First-principles data

C13H11BrN2O3S (P21, No. 4)
functional: r2SCAN+rVV10 shifted to the HSE06 gap
index of refraction for a-polarized light (589 nm): 1.96
refractive index along the b axis at 589 nm: 2.07
refractive index along c* at a wavelength of 589 nm: 2.18